First-principles data

CaLiP in P63/mmc by rev-vdW-DF2 -> second-order elastic constant C<sub>13</sub> 25.77 GPa, second-order elastic constant C<sub>33</sub> 78.67 GPa, second-order elastic constant C<sub>44</sub> 45.85 GPa, ν<sub>VRH</sub> 0.172, longitudinal wave speed c<sub>L</sub> in a polycrystal 7.016 km s⁻¹, transverse elastic wave velocity in the polycrystal 4.417 km s⁻¹
EuGa<sub>3</sub>La<sub>2</sub> in P4/mmm, No. 123 by DFT (PBEsol) -> second-order elastic constant C<sub>13</sub> 44.80 GPa, second-order elastic constant C<sub>33</sub> 69.20 GPa, second-order elastic constant C<sub>44</sub> 39.61 GPa, maximum local spin moment 6.760 μB, ν<sub>VRH</sub> 0.284, longitudinal wave speed c<sub>L</sub> in a polycrystal 3.532 km s⁻¹
AlB<sub>2</sub>N<sub>2</sub>P in I-4m2, No. 119 by r2SCAN meta-GGA -> second-order elastic constant C<sub>13</sub> 133.9 GPa, second-order elastic constant C<sub>33</sub> 415.0 GPa, second-order elastic constant C<sub>44</sub> 203.2 GPa, ν<sub>VRH</sub> 0.186, estimated Vickers hardness (empirical correlation) 26.54 GPa, longitudinal wave speed c<sub>L</sub> in a polycrystal 11.96 km s⁻¹
InNi<sub>2</sub>Pt<sub>3</sub> in P4/mmm, No. 123 by r2SCAN meta-GGA -> second-order elastic constant C<sub>13</sub> 191.6 GPa, second-order elastic constant C<sub>33</sub> 215.8 GPa, second-order elastic constant C<sub>44</sub> 78.25 GPa, maximum local spin moment 0.877 μB, ν<sub>VRH</sub> 0.394, longitudinal wave speed c<sub>L</sub> in a polycrystal 4.115 km s⁻¹
AlGaRu<sub>2</sub> in P4/mmm, No. 123 by DFT (PBEsol) -> second-order elastic constant C<sub>13</sub> 170.1 GPa, second-order elastic constant C<sub>33</sub> 335.7 GPa, second-order elastic constant C<sub>44</sub> 134.2 GPa, ν<sub>VRH</sub> 0.288, longitudinal wave speed c<sub>L</sub> in a polycrystal 6.325 km s⁻¹, transverse elastic wave velocity in the polycrystal 3.448 km s⁻¹
RbAu3S2 in P-3m1 by DFT (PBEsol) -> second-order elastic constant C<sub>13</sub> 9.70 GPa, second-order elastic constant C<sub>33</sub> 13.62 GPa, second-order elastic constant C<sub>44</sub> 7.35 GPa, ν<sub>VRH</sub> 0.310, longitudinal wave speed c<sub>L</sub> in a polycrystal 1.698 km s⁻¹, transverse elastic wave velocity in the polycrystal 0.890 km s⁻¹
LaPd2Cd in R-3m by HSE06 hybrid DFT -> second-order elastic constant C<sub>13</sub> 50.70 GPa, second-order elastic constant C<sub>33</sub> 96.37 GPa, second-order elastic constant C<sub>44</sub> 25.62 GPa, ν<sub>VRH</sub> 0.338, longitudinal wave speed c<sub>L</sub> in a polycrystal 3.561 km s⁻¹, transverse elastic wave velocity in the polycrystal 1.762 km s⁻¹
ScY<sub>2</sub>Zn in P4/mmm, No. 123 by DFT (PBEsol) -> second-order elastic constant C<sub>13</sub> 42.77 GPa, second-order elastic constant C<sub>33</sub> 67.16 GPa, second-order elastic constant C<sub>44</sub> 40.25 GPa, direction-averaged ω<sub>p</sub> 3.111 eV, intraband plasma frequency ω<sub>p</sub> (E ∥ ab) 3.458 eV, intraband plasma frequency ω<sub>p</sub> (E ∥ c) 2.261 eV
HNa<sub>2</sub>P in I4mm, No. 107 by DFT (PBEsol) -> second-order elastic constant C<sub>13</sub> 9.29 GPa, second-order elastic constant C<sub>33</sub> 43.33 GPa, second-order elastic constant C<sub>44</sub> 7.86 GPa, longitudinal wave speed c<sub>L</sub> in a polycrystal 4.903 km s⁻¹, transverse elastic wave velocity in the polycrystal 2.769 km s⁻¹, Debye temperature Θ<sub>D</sub> from the average sound velocity 337.9 K
BaCdOSe in P6<sub>3</sub>mc, No. 186 by DFT (PBEsol) -> second-order elastic constant C<sub>13</sub> 35.30 GPa, second-order elastic constant C<sub>33</sub> 59.11 GPa, second-order elastic constant C<sub>44</sub> 22.46 GPa, ν<sub>VRH</sub> 0.322, longitudinal wave speed c<sub>L</sub> in a polycrystal 3.681 km s⁻¹, transverse elastic wave velocity in the polycrystal 1.887 km s⁻¹
CsKNa<sub>2</sub>Te<sub>2</sub> in P-3m1, No. 164 by DFT (PBEsol) -> second-order elastic constant C<sub>13</sub> 8.12 GPa, second-order elastic constant C<sub>33</sub> 20.34 GPa, second-order elastic constant C<sub>44</sub> 9.86 GPa, ν<sub>VRH</sub> 0.224, longitudinal wave speed c<sub>L</sub> in a polycrystal 2.885 km s⁻¹, transverse elastic wave velocity in the polycrystal 1.721 km s⁻¹
RbGeSbI6 in P312 by DFT (PBEsol) -> second-order elastic constant C<sub>13</sub> 7.82 GPa, second-order elastic constant C<sub>33</sub> 6.62 GPa, second-order elastic constant C<sub>44</sub> 4.36 GPa, ν<sub>VRH</sub> 0.333, longitudinal wave speed c<sub>L</sub> in a polycrystal 1.762 km s⁻¹, transverse elastic wave velocity in the polycrystal 0.881 km s⁻¹
CsH<sub>2</sub>I<sub>4</sub>K in I422, No. 97 by DFT (PBEsol) -> second-order elastic constant C<sub>13</sub> 6.15 GPa, second-order elastic constant C<sub>33</sub> 11.41 GPa, second-order elastic constant C<sub>44</sub> 3.55 GPa, ν<sub>VRH</sub> 0.332, longitudinal wave speed c<sub>L</sub> in a polycrystal 1.964 km s⁻¹, transverse elastic wave velocity in the polycrystal 0.985 km s⁻¹
AsSbSc<sub>2</sub> in R-3m, No. 166 by DFT (PBEsol) -> second-order elastic constant C<sub>13</sub> 62.85 GPa, second-order elastic constant C<sub>33</sub> 122.9 GPa, second-order elastic constant C<sub>44</sub> 64.33 GPa, ν<sub>VRH</sub> 0.269, longitudinal wave speed c<sub>L</sub> in a polycrystal 5.111 km s⁻¹, transverse elastic wave velocity in the polycrystal 2.872 km s⁻¹
MgNiO<sub>2</sub> in I4<sub>1</sub>/amd, No. 141 by DFT (PBEsol) (remark: not the ground state) -> second-order elastic constant C<sub>13</sub> 110.9 GPa, second-order elastic constant C<sub>33</sub> 323.9 GPa, second-order elastic constant C<sub>44</sub> 94.38 GPa, maximum local spin moment 1.395 μB, ν<sub>VRH</sub> 0.270, longitudinal wave speed c<sub>L</sub> in a polycrystal 7.658 km s⁻¹
Ag<sub>2</sub>CaSe<sub>2</sub> in P-3m1, No. 164 by vdW-DF2 -> second-order elastic constant C<sub>13</sub> 31.54 GPa, second-order elastic constant C<sub>33</sub> 68.40 GPa, second-order elastic constant C<sub>44</sub> 18.47 GPa, ν<sub>VRH</sub> 0.322, longitudinal wave speed c<sub>L</sub> in a polycrystal 3.570 km s⁻¹, transverse elastic wave velocity in the polycrystal 1.829 km s⁻¹
CsIn<sub>2</sub>RbSe<sub>4</sub> in P-6m2, No. 187 by DFT (PBEsol) -> second-order elastic constant C<sub>13</sub> 23.02 GPa, second-order elastic constant C<sub>33</sub> 70.33 GPa, second-order elastic constant C<sub>44</sub> 18.71 GPa, ν<sub>VRH</sub> 0.296, longitudinal wave speed c<sub>L</sub> in a polycrystal 3.384 km s⁻¹, transverse elastic wave velocity in the polycrystal 1.821 km s⁻¹
BrCsLi<sub>2</sub>Te in I4mm, No. 107 by DFT (PBEsol) -> second-order elastic constant C<sub>13</sub> 8.95 GPa, second-order elastic constant C<sub>33</sub> 19.78 GPa, second-order elastic constant C<sub>44</sub> 5.89 GPa, ν<sub>VRH</sub> 0.255, longitudinal wave speed c<sub>L</sub> in a polycrystal 2.552 km s⁻¹, transverse elastic wave velocity in the polycrystal 1.463 km s⁻¹
Mo<sub>2</sub>TaW in P4/mmm, No. 123 by r2SCAN meta-GGA -> second-order elastic constant C<sub>13</sub> 166.3 GPa, second-order elastic constant C<sub>33</sub> 468.4 GPa, second-order elastic constant C<sub>44</sub> 103.8 GPa, ν<sub>VRH</sub> 0.305, longitudinal wave speed c<sub>L</sub> in a polycrystal 5.497 km s⁻¹, transverse elastic wave velocity in the polycrystal 2.913 km s⁻¹
Ir<sub>2</sub>NbV in P4/mmm, No. 123 by DFT (PBEsol) -> second-order elastic constant C<sub>13</sub> 218.5 GPa, second-order elastic constant C<sub>33</sub> 464.4 GPa, second-order elastic constant C<sub>44</sub> 157.7 GPa, direction-averaged ω<sub>p</sub> 6.389 eV, intraband plasma frequency ω<sub>p</sub> (E ∥ ab) 7.183 eV, intraband plasma frequency ω<sub>p</sub> (E ∥ c) 4.391 eV
Ba<sub>2</sub>H<sub>2</sub>Se in I4/mmm, No. 139 by DFT (PBEsol) -> second-order elastic constant C<sub>13</sub> 22.38 GPa, second-order elastic constant C<sub>33</sub> 61.40 GPa, second-order elastic constant C<sub>44</sub> 14.99 GPa, ν<sub>VRH</sub> 0.289, longitudinal wave speed c<sub>L</sub> in a polycrystal 3.500 km s⁻¹, transverse elastic wave velocity in the polycrystal 1.908 km s⁻¹
PbAgO2 in P4/mmm by DFT (PBEsol) -> second-order elastic constant C<sub>13</sub> 56.34 GPa, second-order elastic constant C<sub>33</sub> 120.1 GPa, second-order elastic constant C<sub>44</sub> 20.53 GPa, ν<sub>VRH</sub> 0.340, longitudinal wave speed c<sub>L</sub> in a polycrystal 4.121 km s⁻¹, transverse elastic wave velocity in the polycrystal 2.031 km s⁻¹
Ag<sub>2</sub>Ba in P6/mmm, No. 191 by HSEsol -> second-order elastic constant C<sub>13</sub> 22.72 GPa, second-order elastic constant C<sub>33</sub> 38.97 GPa, second-order elastic constant C<sub>44</sub> 18.42 GPa, ν<sub>VRH</sub> 0.303, longitudinal wave speed c<sub>L</sub> in a polycrystal 2.937 km s⁻¹, transverse elastic wave velocity in the polycrystal 1.560 km s⁻¹
EuInZn<sub>3</sub> in I4mm, No. 107 by DFT (PBEsol) -> second-order elastic constant C<sub>13</sub> 54.82 GPa, second-order elastic constant C<sub>33</sub> 77.73 GPa, second-order elastic constant C<sub>44</sub> 20.47 GPa, maximum local spin moment 6.787 μB, ν<sub>VRH</sub> 0.358, longitudinal wave speed c<sub>L</sub> in a polycrystal 3.388 km s⁻¹